BaAl2S4 (barium thioaluminate), (100) thin film, about 8 Å thick (on the ordered crystal's own axes) by vdW-DF-cx => ionization energy 6.4 eV
Pt3BSi8P6 [P1, no. 1], close pair by MACE-MPA-0 (machine-learned potential) => interaction energy of the pair (negative for attraction) 0.192 eV
NbNi2Te2Se [P2_1/m, no. 11] by r2SCAN+D3(BJ) => mean spacing of the layers 6.665 Å
Y3PtZn2 [P-3m1, no. 164], (11-20) slab, 9.8 Å film by r²SCAN => work function 3.5 eV
ZrTiCo2Ni12 [I4/mmm] by r²SCAN => bulk modulus 202 GPa
Y6CSe5 [C2/m, no. 12], neutral Se self-interstitial (Se(i)), 36-atom cell, from the pure elements by r²SCAN => defect formation energy 1.1 eV
MgPt2 [I4_1/amd, no. 141], substitutional Zn impurity at the Mg site (Zn(Mg)), 1 in 8 by HSE => density of states within about 0.4 eV of the Fermi level 0.316 states/eV per atom
Ba3Mg4La [P4/mmm, no. 123] by GGA-PBEsol (remark: without LO-TO splitting) => top optical phonon 176 cm-1
Cu5Zn2Al, (100) thin film, about 7 Å thick ({110} on the underlying tetragonal axes), with In for the outermost Al by GGA-PBEsol => mean distance to the nearest neighbour 2.500 Å, height between the outermost atoms 6.419 Å, distance from a replaced site to the nearest atom of the rest of the film 2.667 Å
Ca6Sc2N2BiSb3 [C2, no. 5] by optB88-vdW => density of states within about 0.4 eV of the Fermi level 0.080 states/eV per atom
Y4N2STe2 [C2/m, no. 12], neutral Te vacancy (V(Te)), 27-atom cell, from the pure elements by GGA-PBEsol => defect formation energy 3.1 eV
Sr6In2NF [Fm-3m, no. 225], substitutional Ga impurity at the In site (Ga(In)), 1 in 8 by rev-vdW-DF2 (remark: doubtful: it includes the strain energy of another functional's geometry) => substitution energy 0.3 eV
ZrRh5In4 [P4/mmm], (110) surface, 4.6 Å film by PET-OMAD-S (machine-learned potential) => surface energy 1.3 J/m2
Pt2Al3 [P-3m1, no. 164], substitutional As impurity at the Pt site (As(Pt)), 1 in 18 by r²SCAN => lattice constant a 4.208 Å, lattice constant c 5.250 Å, mean distance from the doped site to its 11 nearest neighbours 2.893 Å, change in volume per atom 1.039 %
ordered K2.5Li0.5As [R-3m, no. 166] by GGA-PBEsol => elastic constant C44 3.16 GPa, Poisson's ratio (Hill average) 0.314, longitudinal speed of sound in a polycrystal 3.281 km/s, transverse speed of sound in a polycrystal 1.709 km/s, elastic Debye temperature 179.6 K, highest zone-centre vibration of the computed cell 480.3 cm⁻¹
MnAlB [C2/m, no. 12], neutral interstitial H (H(i)), 36-atom cell, from the pure elements by r²SCAN => defect formation energy 0.6 eV
Pd2In3 [P-3m1, no. 164], substitutional Sn impurity at the Pd site (Sn(Pd)), 1 in 12 by r²SCAN => lattice constant a 4.622 Å, lattice constant c 5.559 Å, mean distance from the doped site to its 11 nearest neighbours 3.010 Å, change in volume per atom 3.116 %
TaSn3S6Se2 [Pm, no. 6], freestanding sheet, 2 layers by rVV10 => cleavage energy 0.4 J/m2
ordered Zr1.75Ti0.25Co [Imma, no. 74], far pair by OFR2 => density of states within about 0.4 eV of the Fermi level 1.146 states/eV per atom
Sc5PtAu4 [P4/mmm, no. 123], (110) slab, 7.1 Å film by HSE => work function 3.6 eV
ordered Zr0.75Ti0.25N [Cmmm, no. 65], neutral N self-interstitial (N(i)), 32-atom cell, from the pure elements by r²SCAN => defect formation energy 2.6 eV
KO3Br [R3m, no. 160], (11-20) slab, 8.9 Å film by HSE06@PBE => theoretical smallest direct gap 5.731 eV
Zn7S4Te3 [R3m, no. 160], neutral Zn vacancy (V(Zn)) (site 3 of 7), 42-atom cell by HSE (remark: doubtful: the moment doesn't fit the electron count, so bands are partly filled on this k-mesh) => theoretical widest gap near the Fermi level 1.776 eV, theoretical gap between filled and empty levels 0.000 eV, net spin moment of the cell 1 μB, largest spin moment on one atom 0.186 μB
Rb3O4F [I4/mmm, no. 139], (100) slab, 4.0 Å film by HSEsol (remark: doubtful: it includes the strain energy of another functional's geometry) => surface energy 0.2 J/m2
CoPtNi2Al2 [P4mm, no. 99], substitutional Cu impurity at the Co site (Cu(Co)), 1 in 4 by MACE-MPA-0 (machine-learned potential) => substitution energy 0.1 eV
FeCoPt2 [Cm, no. 8] by HSE => density of states within about 0.2 eV of the Fermi level 0.359 states/eV per atom, spin polarisation near the Fermi level -36.67 %, largest spin moment on one atom 3.475 μB
Na2PdS2 [Cmc2_1, no. 36] by HSE => lattice constant a 3.543 Å, lattice constant b 10.38 Å, lattice constant c 10.93 Å
RhAsTe [Pca2_1, no. 29] by HSE => theoretical band gap 1.0 eV
Ag2In [Pnma, no. 62], (010) slab, 6.3 Å film by HSE (remark: doubtful: it includes the strain energy of another functional's geometry) => surface energy 0.8 J/m2
Ca3PdAg2 [P4/mmm, no. 123], neutral Ag vacancy (V(Ag)), 24-atom cell, from the pure elements by LAK (remark: doubtful: it includes the strain energy of another functional's geometry) => defect formation energy 0.6 eV
PbNbO3 [Pm-3m, no. 221], neutral Nb vacancy (V(Nb)), 40-atom cell by r²SCAN => mean outward shift of the defect site's first shell of neighbours 0.090 Å, largest shift of a host atom 0.330 Å
BSe [P-3m1], sheet, 3 layers by HSEsol => ionization energy 5.8 eV